DFT results

Q: What does r2SCAN+rVV10 give for CsKI2 [P4/mmm]?
A: The maximum acousto-optical figure of merit n⁶p²/(ρv³) for longitudinal sound waves is 26.46 10⁻¹⁵ s³/kg, the highest value of the Brillouin figure n⁷p²/(ρv) is 257.5 10⁻⁹ m² s/kg, the orientation-averaged dn/dp is 36.86 10⁻³ per GPa and the maximum stress-optic coefficient is 8.60 per TPa.

Q: What does r2SCAN+rVV10 give for Ba(IO3)2 [Pbcn]?
A: The maximum acousto-optical figure of merit n⁶p²/(ρv³) for longitudinal sound waves is 79.74 10⁻¹⁵ s³/kg, the highest value of the Brillouin figure n⁷p²/(ρv) is 1457.4 10⁻⁹ m² s/kg, the orientation-averaged dn/dp is 31.90 10⁻³ per GPa and the maximum stress-optic coefficient is 21.5 per TPa.

Task: estimate the r2SCAN+rVV10 result for Ba2HfS4 [I4/mmm, No. 139].
Answer: maximum acousto-optical figure of merit n⁶p²/(ρv³) for longitudinal sound waves 23.83 10⁻¹⁵ s³/kg, highest value of the Brillouin figure n⁷p²/(ρv) 786.9 10⁻⁹ m² s/kg, orientation-averaged dn/dp 14.58 10⁻³ per GPa and maximum stress-optic coefficient 15 per TPa

Task: estimate the r2SCAN+rVV10 result for LiMg6O8Sc [Fm-3m, No. 225].
Answer: maximum acousto-optical figure of merit n⁶p²/(ρv³) for longitudinal sound waves 0.24 10⁻¹⁵ s³/kg, highest value of the Brillouin figure n⁷p²/(ρv) 1.0 10⁻⁹ m² s/kg, orientation-averaged dn/dp -0.70 10⁻³ per GPa and maximum stress-optic coefficient 2.26 per TPa